First-principles data

compound & space group & case & method & remark & result \\
\hline
monoclinic Au$_{3}$InBi$_{2}$ & C2/m & Mg$_{\mathrm{In}}$, 1/6 substitution & vdW-DF3-opt2 & doubtful: it includes the strain energy of another functional's geometry & ΔE$_{sub}$ -0.45 eV \\
(11-20) rhombohedral Ti$_{3}$WRu$_{4}$ surface & R-3m & film 6.5 angstroms in thickness & hybrid DFT (HSE06) & - & calculated E$_{g}$ 0.00 eV \\
rhombohedral La$_{3}$AlS$_{6}$ & R3 & - & DFT-PBEsol & - & ΔH$_{f}$ -1.81 eV per atom \\
trigonal Ti$_{2}$Ni$_{3}$Cu & P-3m1 & neutral V$_{\mathrm{Cu}}$, 36-atom supercell, elemental reference states & AM05 & doubtful: it includes the strain energy of another functional's geometry & E$_{f}$ 2.02 eV \\
(010) orthorhombic Ag$_{3}$BrI$_{2}$ surface & Imm2 & film 6.7 angstroms in thickness & DFT (r2SCAN) & - & ionization potential (IP) 6.06 eV \\
orthorhombic InAl$_{2}$As$_{3}$ & Pmn2$_{1}$ & - & GW (G₀W₀@r²SCAN) & - & calculated direct band gap 1.549 eV \\
hcp Hf & P63/mmc & - & DFT (LDA) & doubtful & average v$_{F}$ 3.366 10⁵ m/s \\
orthorhombic Cu$_{2}$Au$_{6}$In & Immm & - & DFT (r2SCAN) & - & DOS near E$_{F}$ (about ±0.4 eV) 0.288 states/eV per atom \\